Crystal	Case	Functional	Remark	Result
reaction AlH3(N(CH3)3)* → AlH3* + N(CH3)3* on Mo(110) precovered with 2.9 (CH3)3CN per nm²	simulation cell of 1.75 nm² in the surface plane	r2SCAN+rVV10//rev-vdW-DF2	the same calculation in rev-vdW-DF2 missed its lab check on clean surfaces' barriers; only an estimate, as no saddle converged	energy of the transition state relative to the gas-phase reactant -1.67 eV
the reaction Ru(cod)(CO)3* → Ru(cyclo[CCH2CH2CHCHCH2CH2CH])(CO)3* + H* on Ru(0001) precovered with 7.5 O per nm²	1.59 nm² cell, cod: 1,5-cyclooctadiene	optB88-vdW//rev-vdW-DF2	the same calculation in rev-vdW-DF2 missed its lab check on clean surfaces' barriers	energy of the transition state relative to the gas-phase reactant -1.99 eV; energy of the transition state less that on the clean surface, both relative to the gas 1.44 eV
(CH3)2NNH2* dissociation to CH3N(CH2)NH2* + H* on Cl/Ir(111) with 7.8 Cl atoms/nm²	simulation cell of 1.03 nm² in the surface plane	RPBE//rev-vdW-DF2	the search may have missed a lower arrangement of the layer; any barrier to entering the layer is left out	energy of the transition state relative to the gas-phase reactant 1.57 eV
reaction RhCp(CO)2* → Rh(cyclo[CCHCHCHCH])(CO)2* + H* on Rh(211) precovered with 7.9 NH per nm²	simulation cell of 1.78 nm² in the surface plane	r2SCAN+rVV10//rev-vdW-DF2	the same calculation in rev-vdW-DF2 missed its lab check on clean surfaces' barriers; the barrier may be too low, as DFT didn't follow the whole path; DFT didn't follow the whole path; the saddle is mainly another motion than the bond's breaking; the slab's lower magnetic state isn't used	energy of the transition state relative to the gas-phase reactant -2.61 eV